Simulation summary

compound; symmetry; case; functional; remark; result
unsupported 6-cation-layer (100) slab cleaved from ferroelectric o-Hf₀.₅Zr₀.₅O₂ (Pca21); -; polar axis c, Hf and Zr in alternate planes, 1×2 cell, bare, doped with 1 Ge for Hf per 51 Å² cell, dopants in the second cation layer at the face with the lower vacuum level before doping; r2SCAN+rVV10; "not checked against measurements; the k-mesh can miss a band edge"; "ionisation energy (face with the higher vacuum level before doping) 7.59 eV; ionisation energy (face with the lower vacuum level before doping) 7.46 eV; electron affinity (face with the higher vacuum level before doping) 3.63 eV; electron affinity (face with the lower vacuum level before doping) 3.49 eV; computed band gap (counting any surface states) 3.96 eV"
bixbyite In₂O₃; Ia3̄, No. 206; Mg dopant on an In site, Wyckoff position 24d, coordinated by 6 O at an average distance of 2.19 Å; DFT-r2SCAN; -; "no. of unpaired e⁻ (charge 0) 1; no. of unpaired e⁻ (charge -1) 0.0"